At the r2SCAN+rVV10 level, a shorted capacitor of tetragonal (P4mm) PbTiO3 (001) on SrO-ended SrRuO3(001) and under SrO-ended SrMoO3(001) (17 cation planes thick, ending in TiO2, cubic perovskite SrRuO3 and cubic perovskite SrMoO3 strained to fit the film, abrupt single-domain model, polarized away from the top interface, at the interface that the polarization points away from) (remark: not checked against measurements) shows a distance from the film's outermost cations to the electrode's first plane of 2.10 Å, a buckling of the electrode's first plane of 0.35 Å, a Bader charge of the nearer half of the electrode of 3.33 e/nm², a mean Bader charge of the film's outermost O of -1.30 e and a greatest height of the film's O beyond its outermost cations of 0.29 Å.

According to ωB97X-D3(BJ), gaseous YCp2I has a dipole moment of 4.20 D.

According to r2SCAN, an extra lanthanum atom in a bond-switched, ordinary-density glassy SiO2 model (charge +3, mean over cells' lowest sites) (remark: the glass is a bond-switching model) has a Bader charge of La of 2.35 e and a net spin moment of 0.0 μB.

According to HSE06-D3(BJ)//r2SCAN+rVV10, the reaction O-NbF4* + H2O → O-NbF3(OH)* + HF (co-reactant's ligand exchange; following O-H* + NbF5 → O-NbF4* + HF; the grafted Nb is bonded to one O and one OH of the surface) on α-cristobalite SiO2(101) with a single-silanol surface concentration of 4.9 × 10¹⁴ cm⁻² (1.63 nm² cell) has a lowest unoccupied level of the slab (after the step, with any gaseous product gone, relative to vacuum) of -3.66 eV.

At the HSE06 level, a Ga dangling bond (backed by two As and one O) with added SH near the interface of Al2O3 on cation-terminated In0.5Ga0.5As(001) (0.3 Å into the In0.5Ga0.5As from interface 2, the lower cation-terminated (001) face of In0.5Ga0.5As against Al2O3) (remark: one site in one model; the passivant also bonds to other atoms) shows a net spin moment (charge state 0) of 0.00 μB.

At the transition-state theory on RPBE with PBEsol's prefactor level, a titanium adatom on ruthenium (10-10) (remark: the same calculation in r2SCAN+rVV10 missed its lab check on barriers; the program warned about an electronic state; the slab's magnetism may be an artefact; only a scale, as the barrier is under 3 kT) shows a rate per path of hopping in the easiest direction (250 °C) of 4.4e+11 s⁻¹ and a rate per path of hopping in the easiest direction (400 °C) of 7.1e+11 s⁻¹.

According to ωB97M-V//r2SCAN+rVV10, the reaction Mn(acnac)* + Cl* + Hacnac(g) → Mn(acnac)2* + HCl(g) (acnac = 4-iminopent-2-en-2-olate) at a top Mn atom (originally bonded to 5 Cl) on MnCl2(10-14) (1.58 nm² cell) (remark: not checked against measurements) has a reaction energy of the ligand's uptake of 0.30 eV.

According to PBEsol on r2SCAN geometries, Y on W's site in amorphous W36Si14N50 (mean over sites) (remark: not checked against measurements; a learned potential made the glass; only 1 site gave a value; sites were chosen for an easy hop of the host's atom) has a binding energy to a neighbouring W vacancy (positive if they attract) of 1.20 eV and an activation energy of the vacancy hop relative to W's own (barrier difference less binding) of -0.84 eV.

According to DD-r2SCAN, the (N_O–V_O) defect complex in zircon-type HfSiO4 (in its lowest form at each charge) (remark: the supercell may bias an open shell's anisotropy; not checked against measurements) has a slope of the formation energy with tensile biaxial strain in the (001) plane (charge +2, Fermi level at the valence band top) of -121 meV/%, a slope of the formation energy with tensile strain under uniaxial stress along [100] (charge +2, Fermi level at the valence band top, minimum over orientations) of -181 meV/% and a slope of the formation energy with tensile strain under uniaxial stress along [100] (charge +2, Fermi level at the valence band top, maximum over orientations) of 66 meV/%.

At the LAK on r2SCAN geometries level, an O atom (bonded to 1 In, 1 Ga and 1 Zn; 2.74 Å from the defect) at interstitial H (charge -1; as H on metal; nearest metals Zn at 1.6 Å, Zn at 1.8 Å, In at 2.6 Å, Ga at 3.1 Å and Ga at 3.4 Å) in a-In–Ga–Zn–O with cation ratio In:Ga:Zn = 2:3:1 (remark: such values missed their lab check; a learned potential made the glass; usually not the lowest form at this charge; includes a lasting rearrangement of the glass) shows a quadrupole coupling C_Q of ¹⁷O of 5.08 MHz.

At the r2SCAN level, an In atom (bonded to 6 O; 3.64 Å from the defect) at interstitial H (charge -1; as H on metal; nearest metals In at 1.8 Å, Ga at 2.9 Å, Ga at 3.0 Å, Ga at 3.2 Å and Ga at 3.3 Å) in amorphous In-Ga oxide (In:Ga = 1:1) (remark: such values missed their lab check, which had only other elements; a learned potential made the glass; usually not the lowest form at this charge) shows a quadrupole coupling C_Q of ¹¹⁵In of 181 MHz and a field-gradient asymmetry η of 0.81.

According to DD-r2SCAN, the (Zn_Al–Cu_i) defect complex in α-Al2O3 (space group R-3c) (in its lowest form at each charge) (remark: the supercell may bias an open shell's anisotropy; not checked against measurements) has a lowest principal value of the elastic dipole (positive if it expands the crystal) (charge +1, Fermi level at the valence band top) of 14.7 eV, a middle principal value of the elastic dipole (positive if it expands the crystal) (charge +1, Fermi level at the valence band top) of 18.9 eV and a highest principal value of the elastic dipole (positive if it expands the crystal) (charge +1, Fermi level at the valence band top) of 40.7 eV.

At the r2SCAN level, the (Ti_Hf–Y_Hf) defect complex in HfZrO4 (space group Pc) (polar orthorhombic phase, Hf and Zr in alternate (001) planes, charge -1) (remark: such values missed their lab check, which had only other elements) shows an initial-state Zr 3d binding-energy shift from the perfect crystal (one atom 3.4 Å from the defect's centre) of -0.37 eV.

According to ωB97M-V/C-PCM//B3LYP-D4, Ge–O bond cleavage in Ge(OH)3-OGe(OH)3 (a cluster model of GeO2) by HF in aqueous solution (2 further explicit waters, etchant at 1 mol/L, associative path) (remark: this method missed its lab check; in ωB97M-V/SMD it lies below a neighboring minimum, so is no barrier from that side) has a Gibbs energy of the second transition state relative to the separated reactants (H transfer, 25 °C) of 19.5 kJ/mol.

At the HSE06 on r2SCAN geometries level, one W interstitial in phosphorus-doped silica glass with one P per eight Si (mean over cells' lowest sites) (remark: not checked against measurements; the glass is a bond-switching model) shows a transition level above valence band (+1/0) of 2.78 eV.

According to LAK on r2SCAN geometries, a Ga atom (bonded to 4 O; 3.31 Å from the defect) at interstitial H (charge +1; as a hydroxyl; nearest metals Ga at 2.4 Å, Ga at 2.5 Å, In at 2.5 Å, Ga at 2.7 Å and Ga at 3.3 Å) in amorphous In-Ga-O with In:Ga = 1:5 (remark: such values missed their lab check; a learned potential made the glass) has a quadrupole coupling C_Q of ⁷¹Ga of 16.3 MHz.

At the rev-vdW-DF2 level, Ru diffusion along the coincidence interface of Cu(111) with two sheets of graphene (matched at 12:13 surface cells, rotated by 16.1°, graphene strained by -1.5% and -1.5%) (remark: the same calculation in r2SCAN missed its lab check; an idealized interface) shows a segregation energy from its most stable site in bulk Cu (negative if bound) of 0.14 eV.

At the RPBE level, Re(0001) with adsorbed OH and no other surface species or termination layer (coverage 0.95 per nm², intact) shows a shortest bond from adsorbate O to surface Re of 2.19 Å.

According to r2SCAN+rVV10, an O atom (bonded to Ru; one of 3 alike) of intact adsorbed RuO4 on aminated monoclinic HfO2(001), with 3.8 bridging NH2 and 3.8 bridging OH per nm² (coverage 0.95 per nm²) (remark: the surface is metastable, as it has a lower form) has a bond length O-Ru of 1.68 Å and a height above the adsorbate-free surface's top heavy atom of 2.2 Å.

At the HSE06 level, the point defect Si_O in MgZnO2 (space group Pmc21) (an ordered alloy, on the 2a site with 2 Mg + 2 Zn neighbours at a mean 1.98 Å) (remark: a charge may not be stable; the host's gap may be too narrow) shows a transition level above valence band (+5/+4) of 1.21 eV and a transition level below conduction band (+5/+4) of 2.65 eV.

At the optB88-vdW on rev-vdW-DF2 geometries level, an ordered monolayer of the amine C6H7N (R-NH2 → RNH2*, R = phenyl) on clean Pt(111) single-crystal surface (4.28 molecules per nm², 2 per cell) (remark: this kind of calculation missed its lab check; such changes were mostly too negative; noisy by about 0.05 eV; not every molecule is bonded to the surface) shows a change in work function on coating of -2.01 eV.

At the optB86b-vdW level, a two-layer WSSe stack with atomic planes S, W, Se, Se, W, S from bottom to top, under interlayer sliding from AbA BcB into AbA CaC stacking (under a vertical pressure of 8 GPa, sites lettered from the bottom, anions in capitals) (remark: not checked against measurements) shows a lattice constant (fixed at the lone layer's) of 3.232 Å, a change in the electrostatic potential step (vacuum above minus below) of 215.4 mV, a switchable 2D polarization (half the magnitude of the change in the vertical dipole per area) of 0.953 pC/m, a 2D elastic constant C11 of one layer of 138.3 N/m and a 2D elastic constant C12 of one layer of 26.7 N/m.

According to HSE06, the point defect Li_Ga in β-Ga2O3 (charge -1, spin 1/2, on the Ga site with 4 O at a mean 1.84 Å, about Cs symmetry, nucleus: O with 2 Ga at 2.01 Å and 1 Li at 2.03 Å, with the most spin) has a principal ¹⁷O hyperfine value (smallest in size) of 85.1 MHz, a principal ¹⁷O hyperfine value (middle in size) of 87.6 MHz, a principal ¹⁷O hyperfine value (largest in size) of -315 MHz and a core-polarization part of the isotropic ¹⁷O hyperfine coupling of 114 MHz.

At the r2SCAN+rVV10 level, the reaction Br(g) → Br(surface) on clean Mo(211) surface after uptake of 8.3 Br atoms/nm² (0.97 nm² cell) (remark: this method missed its lab check; r2SCAN+rVV10's magnetism here may be an artefact) shows a mean reaction energy (from zero up to this coverage) of -4.09 eV.

According to r2SCAN+rVV10 + harmonic transition-state theory on rescaled r2SCAN geometries and vibrations, diffusion of interstitial P in TiSi2 (space group Cmcm) (at rest P takes a site of Si and pushes that atom out, in the fastest direction, along [001], under 1 bar each of PH3 and H2, as if the solution stayed dilute and no compound formed) (remark: not checked against measurements; the lowest interstitial has a host atom off its site, which may take a high barrier to reach; in the undisturbed crystal it would dissolve less, bind to vacancies more strongly and perhaps move faster; one saddle of the network is mostly a move of host atoms, with an assumed prefactor; a lower path may have been missed; reaching this path from the most stable site may cost more) has a log10 of the permeability in atoms/(m s) (100 °C) of -46.7, a log10 of the permeability in atoms/(m s) (400 °C) of -15.8 and a log10 of the permeability in atoms/(m s) (800 °C) of -1.4.

At the r2SCAN+rVV10 level, a freestanding 2H-phase MoS2 monolayer with one S atom replaced by F under 2% in-plane biaxial compression (remark: such values missed their lab check) shows a transition level above valence band (+1/0) of 1.03 eV, a transition level below conduction band (+1/0) of 0.99 eV, a transition level relative to the vacuum level (+1/0) of -5.07 eV, a transition level above valence band (0/-1) of 2.03 eV, a transition level below conduction band (0/-1) of -0.01 eV and a transition level relative to the vacuum level (0/-1) of -4.07 eV.

At the PBEsol on HSE06 geometries level, the (Be_Al–V_Al) defect complex in wurtzite AlN (charge -1, spin 3/2, about Cs symmetry, nucleus: Al with 4 N at 1.87 to 1.89 Å, 5.02 Å from the atom with the most spin) (remark: a state with opposed spins is lower; the ground state is unsure; the isotropic part lacks core polarization) shows an isotropic ²⁷Al hyperfine coupling a of -6.86 MHz and an axial ²⁷Al hyperfine coupling b (A∥ = a + 2b) of 0.40 MHz.

At the HSE06 level, a Si vacancy near the interface of SiO2 on relaxed Si0.75Ge0.25(001) (7.9 Å into the Si0.75Ge0.25 from interface 1, at a site bonded to 1 Ge + 3 Si) (remark: one site in one model) shows a net spin moment (charge state +1) of 1 μB, a shortest distance across the vacancy, Si-Ge (charge state +1) of 3.23 Å and a largest Hirshfeld spin of one atom, on Si (charge state +1) of 0.46 μB.

At the DD-RSH-CAM level, Re on Zn's site in zinc-blende ZnSe (space group F-43m) shows a zero phonon line (electron capture at charge +2) of 2.41 eV, a relaxation energy (electron capture at charge +2) of 0.24 eV, a mean phonon energy (electron capture at charge +2) of 24 meV, a lower bound on the Huang Rhys factor (electron capture at charge +2) of 10.1, a classical barrier to nonradiative capture (electron capture at charge +2) of 4.80 eV and an emission peak if radiative (electron capture at charge +2) of 2.16 eV.

At the r2SCAN+rVV10 level, the point defect As_Te in BiSbTe3 (space group P2/m) (an ordered alloy, on the 2n site with 1 Sb + 2 Bi neighbours at a mean 3.04 Å) shows a Bader charge of the As atom (defect charge -1) of -0.49 e.

At the PBEsol ΔSCF on r2SCAN+rVV10 geometries level, a surface Ga atom (bonded to 3 N, and to C of the adsorbate; 0.2 Å above the adsorbate-free surface's top heavy atom) beside reacted AlMe2Cl (split into CH3AlCl (on Ga and N) and CH3 (on Ga)) on clean (10-10) surface of GaN (coverage 1.01 per nm²) (remark: its lab check passed, but had no case like this; its calibration, in a metal, may not carry over; other products may be lower) shows a core-level Ga 2p3/2 binding energy (from the vacuum level of the adsorbate-free surface, calibrated to one measured line) of 1121.51 eV.

According to rev-vdW-DF2, a single Si_Ti antisite defect at 0.4 Å depth below the Si/Ti-terminated (210) surface of TiSi (axes b < c < a) (remark: this method missed its lab check on pure metals) has a substitution energy (Si taken from solid Si, Ti returned to solid Ti) of 2.02 eV and a segregation energy (from the like site 5.1 Å deep, negative if this site is favored) of -1.86 eV.